r2SCAN+rVV10 run on C24H26N4Ni2O16 (space group P-1) finished: elastic stiffness C44 = 9.4 GPa, elastic stiffness C55 = 12.4 GPa, elastic stiffness C66 = 7.2 GPa, elastic stiffness C14 = -7.2 GPa, elastic stiffness C15 = 12.3 GPa, elastic stiffness C16 = -9.0 GPa
r2SCAN+U run on fredrikssonite (Mg2MnO2(BO3)) finished: elastic stiffness C11 = 333 GPa, elastic stiffness C12 = 111 GPa, elastic stiffness C13 = 83.9 GPa, elastic stiffness C22 = 307 GPa, elastic stiffness C23 = 74.6 GPa, elastic stiffness C33 = 319 GPa